[transition-state theory on optB88-vdW//r2SCAN+rVV10] amorphous TiO2 with 4.1 OH per nm², H2O adsorbed on a full inhibitor layer of ethanol (bound by EtOH + OH* → C2H5O* + H2O; 4.1 per nm²), 1.46 nm² cell (remark: r2SCAN+rVV10 missed its lab check on layers' densities and losses; one patch of a glass that a learned potential made): Arrhenius activation energy for molecular desorption (250 °C) = 0.68 eV, lg(k_des/s⁻¹), molecular desorption, T = 150 °C = 8.5, lg(k_des/s⁻¹), molecular desorption, T = 250 °C = 10.1, lg(k_des/s⁻¹), molecular desorption, T = 350 °C = 11.1, lg(k_des/s⁻¹), molecular desorption, T = 450 °C = 11.9
[transition-state theory on optB88-vdW//r2SCAN+rVV10] a-SiO2 with an OH site density of 4.1 sites/nm², MoO2Cl2 adsorbed on a full inhibitor layer of acetic acid (bound by AcOH + OH* → C2H3O2* + H2O; 3.4 per nm²), 1.45 nm² supercell (remark: not checked against measurements; one patch of a glass that a learned potential made; the slab has a lower form; with estimated vibrations): Arrhenius activation energy for molecular desorption (400 °C) = 0.79 eV, lg(k_des/s⁻¹), molecular desorption, T = 250 °C = 10.2, lg(k_des/s⁻¹), molecular desorption, T = 400 °C = 11.9, lg(k_des/s⁻¹), molecular desorption, T = 550 °C = 13.0
[transition-state theory on r2SCAN+rVV10] clean platinum (111) surface, tetrakis(dimethylamido)hafnium adsorbed on a full inhibitor layer of (dimethylamino)trimethylsilane (bound by SiMe3(NMe2) → SiC5H14N* + ½ H2; 1.8 per nm²), 1.67 nm² supercell (remark: not checked against measurements; with estimated vibrations): Arrhenius activation energy for molecular desorption (250 °C) = 0.68 eV, log10(A_des / s⁻¹) for molecular desorption at 250 °C = 19.1, lg(k_des/s⁻¹), molecular desorption, T = 150 °C = 11.0, lg(k_des/s⁻¹), molecular desorption, T = 250 °C = 12.6
[transition-state theory on r2SCAN+rVV10] beta-Si3N4 (0001) with 6.0 OH and 6.0 NH groups per nm², acetic acid adsorbed, 1.50 nm² supercell (remark: not checked against measurements; the slab has a lower form): Arrhenius activation energy for molecular desorption (250 °C) = 0.73 eV, log10(A_des / s⁻¹) for molecular desorption at 250 °C = 16.7, lg(k_des/s⁻¹), molecular desorption, T = 150 °C = 8.0, lg(k_des/s⁻¹), molecular desorption, T = 250 °C = 9.7, lg(k_des/s⁻¹), molecular desorption, T = 350 °C = 10.8, lg(k_des/s⁻¹), molecular desorption, T = 450 °C = 11.6
[transition-state theory on optB88-vdW//r2SCAN+rVV10] bare Si(100) in the p(2×2) buckled-dimer reconstruction, PCl3 adsorbed, 1.18 nm² supercell (remark: not checked against measurements): Arrhenius activation energy for molecular desorption (250 °C) = 0.86 eV, lg(k_des/s⁻¹), molecular desorption, T = 150 °C = 6.6, lg(k_des/s⁻¹), molecular desorption, T = 250 °C = 8.6, lg(k_des/s⁻¹), molecular desorption, T = 350 °C = 9.9, lg(k_des/s⁻¹), molecular desorption, T = 450 °C = 10.8
[transition-state theory on ωB97M-V//r2SCAN+rVV10] a-HfO2 with an OH site density of 6.7 sites/nm², HfI4 adsorbed on a full inhibitor layer of butylphosphonic acid (bound by BuPO3H2 + OH* → PC4H10O3* + H2O; 3.3 per nm²), less one molecule per cell,, 1.19 nm² supercell (remark: not checked against measurements; one patch of a glass that a learned potential made; with estimated vibrations): Arrhenius activation energy for molecular desorption (250 °C) = 1.85 eV, lg(k_des/s⁻¹), molecular desorption, T = 150 °C = -4.0, lg(k_des/s⁻¹), molecular desorption, T = 250 °C = 0.2, lg(k_des/s⁻¹), molecular desorption, T = 350 °C = 3.1
[transition-state theory on r2SCAN+rVV10] bare Ru(0001), RuO4 adsorbed on a full inhibitor layer of bis(dimethylamino)dimethylsilane (bound by SiMe2(NMe2)2 → SiC6H17N2* + ½ H2; 1.9 per nm²), less one molecule per cell,, 1.57 nm² cell (remark: not checked against measurements; with estimated vibrations): Arrhenius activation energy for molecular desorption (250 °C) = 4.91 eV, log10(A_des / s⁻¹) for molecular desorption at 250 °C = 17.7, lg(k_des/s⁻¹), molecular desorption, T = 150 °C = -40.8, lg(k_des/s⁻¹), molecular desorption, T = 250 °C = -29.6, lg(k_des/s⁻¹), molecular desorption, T = 350 °C = -22.0
[transition-state theory on optB88-vdW//r2SCAN+rVV10] clean TiN(100) surface, butanoic acid adsorbed, 1.16 nm² supercell (remark: not checked against measurements): Arrhenius activation energy for molecular desorption (250 °C) = 1.23 eV, lg(k_des/s⁻¹), molecular desorption, T = 150 °C = 3.3, lg(k_des/s⁻¹), molecular desorption, T = 250 °C = 6.2, lg(k_des/s⁻¹), molecular desorption, T = 350 °C = 8.1, lg(k_des/s⁻¹), molecular desorption, T = 450 °C = 9.4